Computed values

crystal, space group, case, functional, remark, result, expt.
trigonal Hf2ZrC2N, "P3m1, #156", -1.2% (0001) biaxial strain, RPBE, -, density of states within about 0.2 eV of the Fermi level 0.167 states/eV per atom, -
NbWC, P4/nmm, -, LAK, -, density of states within about 0.2 eV of the Fermi level 0.449 states/eV per atom, -
mitrofanovite Pt3Te4, R-3m, +1.6% biaxial strain in the (0001) plane, PBE+D3(BJ), -, "density of states within about 0.2 eV of the Fermi level 0.343 states/eV per atom; energy relative to the unstrained cell 6.363 meV/atom; mean in-plane stress, positive in tension 2.735 GPa", -
tetragonal CeAuSb2, "P4/nmm, #129", -, DFT (LDA), doubtful, density of states within about 0.2 eV of the Fermi level 1.352 states/eV per atom; spin polarisation near the Fermi level 64.02 %, -
rocksalt YSb, -, -, DFT (PBEsol), -, density of states within about 0.2 eV of the Fermi level 0.149 states/eV per atom; mean Fermi velocity 7.388 10⁵ m/s, -
orthorhombic HfTaSi2, "Immm, #71", constrained to the TiTaSi2 lattice, DFT (PBE), -, density of states within about 0.2 eV of the Fermi level 0.395 states/eV per atom; mean Fermi velocity 6.855 10⁵ m/s, -
orthorhombic Fe2CoNiB2, "Fmm2, #42", +0.75% (001) biaxial strain, RPBE, -, density of states within about 0.2 eV of the Fermi level 0.939 states/eV per atom; spin polarisation near the Fermi level -31.92 %; largest spin moment on one atom 1.717 μB, -
Pt, Im-3m, -, DFT (PBEsol), -, density of states within about 0.2 eV of the Fermi level 1.011 states/eV per atom; mean Fermi velocity 6.545 10⁵ m/s, -
L12 TaCo3, "Pm-3m, #221", at a pressure of 3 GPa, DFT (PBEsol), -, "density of states within about 0.2 eV of the Fermi level 0.970 states/eV per atom; mean Fermi velocity 2.563 10⁵ m/s; Drude plasma energy (mean over directions) 4.489 eV; resistivity times mean free path, ρλ (mean over directions) 9.233 10⁻¹⁶ Ω m²", -
famatinite Cu3SbS4, I-42m, "+1.5% biaxial strain in the (001) plane, other dimensions held", DFT (r2SCAN), doubtful, density of states within about 0.2 eV of the Fermi level 0.164 states/eV per atom, -
Mn2Fe3Pt3, Pmm2, -, DFT (LDA), doubtful, density of states within about 0.2 eV of the Fermi level 1.144 states/eV per atom; spin polarisation near the Fermi level 19.73 %; largest spin moment on one atom 2.504 μB, -
orthorhombic ordered PdGe0.5Si0.5, "Pmn21, #31", -, DFT (r2SCAN), doubtful, density of states within about 0.2 eV of the Fermi level 0.237 states/eV per atom, -
Ca2FeNbO6, P4/mmm, -, DFT (LDA), -, density of states within about 0.2 eV of the Fermi level 0.299 states/eV per atom; spin polarisation near the Fermi level -45.79 %; largest spin moment on one atom 2.413 μB, -
trigonal WZrS3Se, "P3m1, #156", -, DFT (PBE), -, density of states within about 0.2 eV of the Fermi level 0.283 states/eV per atom, -
GeBi2Te4, R-3m, -, DFT (PBEsol), doubtful, density of states within about 0.2 eV of the Fermi level 0.279 states/eV per atom, -
hexagonal CoPd, "P-6m2, #187", constrained to the CoAg lattice, DFT (PBE), -, density of states within about 0.2 eV of the Fermi level 1.240 states/eV per atom; mean Fermi velocity 3.057 10⁵ m/s; spin polarisation near the Fermi level -73.73 %; largest spin moment on one atom 1.999 μB, "unstrained CoPd (phase not stated): ordered moment 2 μB (for Co, neutron diffraction)"
NbMoSe4, P-6m2, -, DFT (r2SCAN), -, density of states within about 0.2 eV of the Fermi level 0.461 states/eV per atom, -
trigonal TiPtSe2Te2, "P-3m1, #164", at a pressure of 2 GPa, DFT (PBEsol), -, density of states within about 0.2 eV of the Fermi level 0.636 states/eV per atom; largest spin moment on one atom 0.000 μB, -
Ti2ZnN2, P4mm, -, revPBE, -, density of states within about 0.2 eV of the Fermi level 0.508 states/eV per atom, -
LuPtSn, P-62m, "+3% biaxial strain in the (0001) plane, other dimensions held", SCAN, -, density of states within about 0.2 eV of the Fermi level 0.341 states/eV per atom, -
orthorhombic Ru3Mo2NiCu2, "C222, #21", -, SCAN, -, density of states within about 0.2 eV of the Fermi level 0.881 states/eV per atom, -
orthorhombic BaIn2Al2, "Imm2, #44", +3.6% (001) biaxial strain, DFT (PBEsol), -, "density of states within about 0.2 eV of the Fermi level 0.346 states/eV per atom; energy relative to the unstrained cell 13.85 meV/atom; mean in-plane stress, positive in tension 2.103 GPa", -
cubic MoC, "Fm-3m, #225", -, WC+SOC, -, density of states within about 0.2 eV of the Fermi level 0.641 states/eV per atom; mean Fermi velocity 5.827 10⁵ m/s, -
orthorhombic Ti2HfCN2, "Imm2, #44", "+1% strain along the [100] axis, no transverse cell relaxation", LDA (VWN), -, density of states within about 0.2 eV of the Fermi level 0.367 states/eV per atom, -
orthorhombic TaCoNi2Al2, "Amm2, #38", -, AM05, -, density of states within about 0.2 eV of the Fermi level 0.570 states/eV per atom, -
rhombohedral LuSnPBr, "R3m, #160", -, DFT (r2SCAN), -, density of states within about 0.2 eV of the Fermi level 0.523 states/eV per atom; mean Fermi velocity 2.595 10⁵ m/s, -
trigonal ordered VS0.5Se1.5, "P3m1, #156", +2% (0001) biaxial strain, optB86b-vdW, -, density of states within about 0.2 eV of the Fermi level 0.437 states/eV per atom; spin polarisation near the Fermi level -42.34 %; largest spin moment on one atom 0.863 μB, -
trigonal GaAlCO, "P3m1, #156", "+3.6% strain along the [0001] axis, no transverse cell relaxation", DFT (LDA), -, density of states within about 0.2 eV of the Fermi level 0.092 states/eV per atom, -
rhombohedral Li4Au2AgAl, "R-3m, #166", -, DFT (PBEsol), -, density of states within about 0.2 eV of the Fermi level 0.317 states/eV per atom, -
monoclinic ordered PbGeSe1.5Te1.5, "Cm, #8", "ε_[010] = +3%, uniaxial", DFT (PBE), -, density of states within about 0.2 eV of the Fermi level 0.486 states/eV per atom, -
monoclinic Ta2WCN2, "Pm, #6", -, DFT (LDA), doubtful, density of states within about 0.2 eV of the Fermi level 0.148 states/eV per atom, -
orthorhombic Zr2RuPtNi2Si4, "C222, #21", -, DFT (r2SCAN), -, density of states within about 0.2 eV of the Fermi level 0.449 states/eV per atom, -